Calculated properties

compound & symmetry & system & method & remark & result \\
\hline
bixbyite (Ia-3) In₂O₃ with a hydroxylated (111) face carrying bridging OH at an areal density of 3.4 nm⁻² & - & surface In atom (bonded to 5 O; 1.5 Å below the adsorbate-free surface's top heavy atom) beside the adsorbed product of the step O-ZnEt* + H2O → O-Zn(OH)* + C2H6 (earlier: ZnEt2 binds at O-H and loses Et as C2H6), coverage = 0.56/nm2 & HSE06 ΔSCF on r2SCAN+rVV10 geometries & its lab check passed, but had no case like this; its calibration, in a metal, may not carry over; the product may have lower forms & In 3d5/2 core ionization energy (relative to the vacuum level of the surface with no adsorbate, calibrated using one experimental peak) 448.83 eV \\
o-Hf₀.₅Zr₀.₅O₂ (Pca2_1) anion-codoped with N (1.56% of the anion sites) and F (1.56% of the anion sites) & - & unstressed, one Hf₁₆Zr₁₆O₆₂NF SQS, uniform polarization inversion, polar → tetragonal → reversed polar & r2SCAN+rVV10 & - & average displacement of the anions with respect to the cations 0.568 Å; average dynamical charge per anion along the switching path -1.92 e \\
hydroxylated m-HfO₂(1̄11), OH_t = 2.3 nm⁻² and OH_br = 2.3 nm⁻² (t = terminal, br = bridging) & - & reaction O-H* + O-Zr(C5H5)(NMe2)2* → (O)2Zr(C5H5)(NMe2)* + HNMe2 (later ligand exchange; following O-H* + ZrCp(NMe2)3 → O-Zr(C5H5)(NMe2)2* + HNMe2; the grafted Zr is bonded to two O of the surface), in-plane supercell area 1.31 nm² & RPBE//r2SCAN+rVV10 & r2SCAN+rVV10 missed its lab check on barriers; a higher saddle may lie on the way & barrier height 0.99 eV; energy barrier of the reverse surface reaction, from adsorbed products 0.58 eV; energetic span of the reaction path, desorption included (largest rise from any state to a later one) 0.99 eV \\
AlN(0001) with 75% OH and 25% H₂O on the top-layer Al sites & - & Cl atom (in ClH2Si; bonded to Si; accepting 2 H bonds from O) of reacted SiH2Cl2 (split into ClH2Si (on O) and Cl (with no bond to the surface)), coverage = 1.00/nm2 & r2SCAN+rVV10 & the slab has an unscreened polarization field; the surface is metastable, as it has a lower form; other products may be lower & d_Cl-Si 2.12 Å; length of the shortest hydrogen bond accepted from O (H to acceptor) 2.28 Å; vertical position with respect to the top non-H surface atom prior to adsorption 2.4 Å \\
Ni₂Si & Pnma, orthorhombic & interstitial Os (Osᵢ) diffusion, lattice parameters b < a < c & r²SCAN & - & osmium Bader net charge in the minimum-energy state -0.84 e; magnetic moment of Os in the lowest-energy state 0 Bohr magnetons; defect-induced volume change upon relaxation, lowest-energy state 22.0 Å3; shortest Os-Si distance in the lowest-energy state 2.39 Å; shortest Os-Ni distance in the lowest-energy state 2.64 Å \\
V_O+NH defect near the interface of monoclinic-phase HfO₂(001) on amorphous SiO₂ & - & interface 1, 0.7 Å deep in the monoclinic HfO₂ & HSE & one site in one model; the passivant doesn't stay bonded at the defect; the defect moves or rebonds away from this site; this method missed its lab check & isotropic hyperfine coupling constant A_iso of the 14N nucleus with the most spin density, charge state +4 16.8 MHz \\
adsorbate-free Cu (100) facet & - & O atom (bonded to C; one of 4 alike) of intact adsorbed Mo(CO)6, coverage = 0.99/nm2 & RPBE ΔSCF on r2SCAN+rVV10 geometries & its lab check passed, but had no case like this; at best metastable, as a reacted form is lower & O 1s binding energy (referenced to the Fermi level, calibrated to one measured line) 532.66 eV \\
Pbcn Hf₀.₅Zr₀.₅O₂ (101) slab in vacuum (8 cation layers) & - & indices defined for lattice constants 4.9, 5.7, 5.2 Å, hafnium and zirconium occupying alternate planes, nothing adsorbed & r2SCAN+rVV10 & not checked against measurements; it may have no barrier to the lower form; only metastable & vertical distance from cation layer 1 to cation layer 2, counted from the face where the vacuum level is higher 0.855 Å \\
[Ag(C₂H₈N₂)(OH)] in water & - & distorted T-shaped, singlet, ligand bound by 2 amine N; ligand, in any protonation state: ethylenediamine & ωB97M-V/SMD//B3LYP-D4 with no outer waters & - & E(HOMO) -8.503 eV; E_LUMO (possibly a diffuse state) 0.853 eV; solvation energy ΔE_solv in implicit solvent -116.0 kJ/mol; dipole magnitude 12.48 D \\
Rh & Fm3̄m, cubic & (111) cleavage through a layer of substitutional Ta on Rh sites, Ta areal density 4.0 nm⁻², i.e. 1 per 4 in-plane primitive cells, uncharged cell, interlayer spacing 2.19 Å at the cut & r²SCAN & r2SCAN probably overstates the clean faces' magnetism & unrelaxed E_sep (opening δ = 2.2 Å) 4.600 J m⁻²; decohesion energy for complete rigid separation 4.972 J m⁻² \\
4H-SiC(0001), with one H on each top Si atom & - & etch step (*C)3Si• + Br2(g) → (*C)3SiBr + Br(g) (the dangling bond taking Br from Br2), 0.98 nm² cell & RPBE//r2SCAN+rVV10 & r2SCAN+rVV10 missed its lab check on barriers; no saddle was found; on the hexagonally stacked one of this polytype's two terraces; semilocal DFT tends to lower or remove radicals' barriers & overall reaction barrier, taken as the greatest climb from any state to a later one on the energy profile including desorption 0.14 eV \\
GaN & - & H interstitial neighboring N-site S, spin magnetic moments of 0 and 1 μB in charge states +2 and +1, respectively & HISS & one charge is never the lowest (negative U); the pair isn't bound at some charges; such values missed their lab check & relaxation energy in charge state +2, from the equilibrium geometry of charge state +1 1.02 eV; dimensionless Huang–Rhys coupling constant S for the defect relaxing in charge state +2 from its charge +1 geometry 28; effective vibrational quantum ħΩ at charge +2 along the generalized coordinate Q between charge states +2 and +1 33 meV; effective vibrational quantum ħΩ at charge +1 along the generalized coordinate Q between charge states +2 and +1 36 meV; emission linewidth at 0 K for hole capture by the +1 charge state 0.47 eV \\
wurtzite CdS & - & S-site Bi & r2SCAN+rVV10 & - & shortest Bi–S bond length, q = +3 2.78 Å; off-center displacement of Bi (charge state +3) 2.22 Å; shortest Bi–Cd bond length, q = +1 2.84 Å; off-center displacement of Bi (charge state +1) 0.06 Å \\
initially clean TiO₂-ended tetragonal SrTiO₃(001) slab in which 0.8 O nm⁻² have each been replaced by 2 Cl & - & reaction O(surface) + Cl2(g) → 2 Cl(surface) + 1/2 O2(g), 1.21 nm² slab cell & rev-vdW-DF2//r2SCAN+rVV10 & not checked against measurements & avg. reaction energy, zero to current coverage -1.19 eV \\
amorphous InGaZnO₄ quenched at 3 K/ps & - & In atom (with a share of the trapped electrons; neighbours O at 2.22, 2.27, 2.34 and 2.39 Å; H at 2.12 Å; nearest metal In at 2.84 Å; 1.73 Å from the defect) at an O vacancy holding one H (charge -1; as H on metal; the missing O was bonded to 2 In and 2 Zn; nearest metals In at 1.7 Å, Zn at 1.9 Å, In at 2.1 Å, Zn at 2.4 Å and Ga at 3.4 Å) & r²SCAN & a learned potential made the glass; it may ionize in a larger cell; metals trap two of the electrons, and in HSE06 such forms are almost never as stable as charge +1 & change in s-orbital occupation in the atomic sphere relative to the same atom in the defect-free structure 0.11 \\
ZnTe & F-43m & Co on Zn's site, in its lowest form at each charge & r²SCAN & not checked against measurements & (0/-) level relative to the valence band maximum 1.20 eV; ∂(ε(0/-1) − E_VBM)/∂P -24 meV/GPa; pressure coefficient of EC − ε(0/-1) 125 meV/GPa \\
hexagonal La₂O₃ & P3̄m1, trigonal & La-site Cu, charge -1, spin 1/2, about Cs symmetry, nucleus: O with 1 Cu at 1.93 Å and 3 La at 2.37 to 2.49 Å, 1.93 Å from the atom with the most spin, mean of 2 alike & DD-PBE0 on HSE06 geometries & - & ¹⁷O isotropic hyperfine coupling constant -31.2 MHz; axial component of the ¹⁷O hyperfine tensor, (A∥ − A_iso)/2 -11.9 MHz; e²qQ/h for ¹⁷O -3.25 MHz; local spin population from Voronoi analysis 0.068 electrons \\
Al-O bond scission in Al(OH)₂(H₂O)-OSi(OH)₃ (Al silicate cluster model) by H₂O₂ in water without O-O bond cleavage & - & with 3 extra explicit water molecules and 1 M etchant, route where the new group first attaches to the metal & PBE0-D3(BJ)/SMD//B3LYP-D4 & this method missed its lab check; the metal has fewer neighbors than in many solids, so may react far more easily than its film; the metal may hold too few waters; ωB97M-V's barriers on metals are below measured ones; forms with a further bridge, which can be much lower, were left out & ΔG‡(25 °C, largest rise from reactants or any earlier minimum) 56.8 kJ/mol; log₁₀(k_TST/s⁻¹) per bond (25 °C, [etchant] = 1 M) 2.8 \\
a-In–Ga–Zn–O with cation ratio In:Ga:Zn = 1:4:1 & - & O atom (bonded to 3 Ga; 3.00 Å from the defect) at interstitial H (charge +1; as a hydroxyl; nearest metals Ga at 2.5 Å, Ga at 2.5 Å, Ga at 2.8 Å, Ga at 2.8 Å and In at 3.0 Å) & r²SCAN & such values missed their lab check; a learned potential made the glass & ¹⁷O quadrupole coupling constant (C_Q) -4.83 MHz; ηQ 0.77 \\
amorphous oxide of Ga and Zn in the atomic ratio 5:1 & - & Ga atom (neighbours O at 1.82, 1.86, 1.88 and 1.92 Å; nearest metal Zn at 2.94 Å; 3.13 Å from the defect) at interstitial H (charge +1; as a hydroxyl; nearest metals Ga at 2.4 Å, Zn at 2.6 Å, Ga at 2.6 Å, Zn at 3.1 Å and Ga at 3.1 Å) & LAK on r2SCAN geometries & such values missed their lab check; a learned potential made the glass; includes a lasting rearrangement of the glass & C_Q(⁷¹Ga) -13.7 MHz; ηQ 0.81 \\
S-decorated O vacancy near the Al₂O₃ interface on the As-terminated In₀.₅Ga₀.₅As(001) surface & - & 1.0 Å deep in a-Al₂O₃ from interface 1 (top As-terminated (001) surface of In₀.₅Ga₀.₅As) & HSE & one site in one model; includes a wider rearrangement of the stack; not checked against measurements & Eb(S) at constant q = 0 (vs. free S atom, Eb > 0 means bound) 4.07 eV; Eb vs. free S atom (EF = EV of In₀.₅Ga₀.₅As, positive when bound) 4.07 eV; binding energy relative to an isolated S atom with the Fermi level at midgap of In₀.₅Ga₀.₅As (positive = bound) 4.07 eV; Eb vs. free S atom (EF = Ec of In₀.₅Ga₀.₅As, > 0 if bound) 4.07 eV \\
baddeleyite (ZrO₂) & - & Zr-site Nb neighboring O-site Cl, charge +1, spin 1/2, on the O site with 3 Zr at a mean 2.09 Å, about C1 symmetry, nucleus: Zr with 7 O at 2.04 to 2.26 Å, 3.35 Å from the atom with the most spin & DD-PBE0 on HSE06 geometries & - & local spin population from Voronoi analysis 0.007 electrons \\
Si-Si bond cleavage in Si(SiH₃)(OH)₂-SiH₃ (a cluster model of silicon) by HF in aqueous solution & - & cluster-continuum, 1 added explicit waters, etchant at 1 M, addition–elimination via an adduct & r2SCAN-D4/SMD//B3LYP-D4 & this method missed its lab check; the change with temperature is unreliable & log₁₀(k_TST/s⁻¹) per bond (80 °C, [etchant] = 1 M) -0.9 \\
the reaction (EtCp)* → cyclo[C(CHCH3)CHCHCHCH]* + H* on Al-terminated Ni2Al3(10-11) & - & - & harmonic transition-state theory on RPBE//rev-vdW-DF2 & - & log10 k_fwd (s⁻¹) at 200 °C 2.6; log10 k_fwd (s⁻¹) at 300 °C 4.4; log10 k_fwd (s⁻¹) at 400 °C 5.7; log10 of the reverse rate constant in s⁻¹ at 300 °C, per site at unit coverages 1.3 \\
wurtzite ZnO & P63mc & Li on Zn's site next to a vacancy of O, charge 0, spin 1/2, about Cs symmetry, nucleus: O with 4 Zn at 1.94 to 1.99 Å, 1.94 Å from the atom with the most spin, mean of 2 alike, the lower in isotropic coupling's size of 2 such & HSE & this charge is never the stable one & smallest-magnitude principal value of the ¹⁷O hyperfine tensor -13.2 MHz; oxygen-17 hyperfine interaction tensor eigenvalue with the middle absolute value -13.2 MHz; ¹⁷O principal hyperfine coupling constant (largest in magnitude) -23.3 MHz; core-polarization contribution to the ¹⁷O isotropic hyperfine coupling constant 2.46 MHz \\
Si(110):H & - & reaction H* + H* → H2(g) (recombinative desorption) at two top atoms that face each other across a trough (Ge-H and Ge-H), in-plane supercell area 1.25 nm² & rev-vdW-DF2//r2SCAN+rVV10 & not checked against measurements & reaction energy to the separated products 1.59 eV; ΔE_rxn (adsorbed products, before desorption) 1.57 eV; ΔE_des of the gaseous product 0.03 eV \\
layered hexagonal (held flat) AlN with Mg on 16.7% of the cation sites and Hf on 16.7% of the cation sites & - & clamped to the wurtzite phase's (0001) plane at -2% biaxial strain, one quasi-random Al32Mg8Hf8N48 cell & r2SCAN+rVV10 & not checked against measurements & lattice parameter a 3.171 Å; unit-cell dimension along the c axis 4.627 Å \\
VSi₂ & P6₂22, hexagonal & O interstitial, lowest-energy site, O coordinated by 2 Si and 2 V & r²SCAN & - & lowest of the three local vibrational mode energies of O (host atoms fixed) 62 meV; O LVM energy (middle of 3 modes, fixed host) 72 meV; ħω_max of the three O modes (fixed host) 84 meV \\
α-quartz SiO₂ & - & Na interstitial neighboring Si-site Sn, lowest-energy configuration for each charge state & r²SCAN & not checked against measurements & relaxation volume in charge state +1 with the Fermi level at the valence band maximum 25.9 Å3; Ω_rel for q = +1 with EF at the conduction-band minimum 40.8 Å3; sensitivity of the defect formation energy to biaxial tensile strain in the (001) plane, charge state +1, electron chemical potential at the VBM -110 meV/%; dE_f/dε for uniaxial stress ∥ [100] (ε > 0 in tension, q = +1, EF = E_VBM, min. over orientations) -80 meV/%; maximum strain derivative of the defect formation energy over orientations, uniaxial tension along [100], charge state +1, Fermi level at the VBM 22 meV/% \\
amorphous Ga2O3 & - & Ga atom (bonded to 5 O; 4.00 Å from the defect) at an O vacancy holding one H (charge -1; as H on metal; the missing O was bonded to 3 Ga; nearest metals Ga at 1.4 Å, Ga at 1.7 Å, Ga at 2.1 Å, Ga at 3.1 Å and Ga at 3.5 Å) & HSE06 on r2SCAN geometries & such values missed their lab check; a learned potential made the glass; metals trap two of the electrons & C_Q(⁷¹Ga) 17.1 MHz \\
C & Fd-3m & Ge on C's site next to interstitial C, charge +1, C1 but nearly Cs symmetry, local vibrational mode: the highest of 3 found about its light atoms, mainly a stretch of C-C & r²SCAN & - & harmonic frequency 1880 1/cm; harmonic frequency with ¹³C substituted for ¹²C at the defect C atom 1843 1/cm; harmonic wavenumber for ¹²C → ¹³C substitution at a site 1.30 Å from the C atom of the defect 1850 1/cm \\
bixbyite Y₂O₃ & - & Y-site Zr neighboring Y-site Al, charge -1, on the Y site with 6 O at 2.25 to 2.33 Å, atom: Al with 3 O at 1.82 to 1.86 Å and 2 Y at 2.98 to 2.99 Å, part of the defect & r2SCAN ΔSCF & such values missed their lab check, which had only other elements & Al 2p BE shift referenced to the aluminum-on-yttrium defect with charge 0 -1.62 eV; Al 2p BE shift due to initial-state effects, relative to the Al-on-Y defect at q = 0 -1.08 eV; final-state component of the Al 2p CLS (vs. Al_Y with q = 0) -0.54 eV \\